Calculated properties

rhombohedral ZnInGaO4 in #160, tin substitutional on zinc (SnZn), under the most favorable growth conditions for the defect by r2SCAN with HSE06 band edges (remark: further charges may be stable) → formation energy E_f of the defect with charge 0 for a Fermi level at the top of the valence band 1.08 eV